First-principles data

Crystal  Case  Theory  Remark  ¹¹⁵In NMR quadrupolar coupling parameter C_Q [MHz]
amorphous ternary oxide containing indium and zinc in a mole ratio of 2 to 1  In atom (bonded to 5 O; to 6 O without the defect; 3.78 Å from the defect) at an O vacancy (charge +2; the missing O was bonded to 3 In; nearest metals In at 2.0 Å, In at 2.0 Å, In at 2.2 Å, In at 3.4 Å and In at 3.4 Å)  LAK on r2SCAN geometries  such values missed their lab check, which had only other elements; a learned potential made the glass  276
amorphous In-Zn oxide (In:Zn = 5:1)  In atom (bonded to 5 O; to 6 O without the defect; 2.96 Å from the defect) at an O vacancy (charge +2; the missing O was bonded to 4 In; nearest metals In at 1.8 Å, In at 2.4 Å, In at 2.9 Å, In at 3.0 Å and Zn at 3.2 Å)  HSE06 on r2SCAN geometries  such values missed their lab check, which had only other elements; a learned potential made the glass  173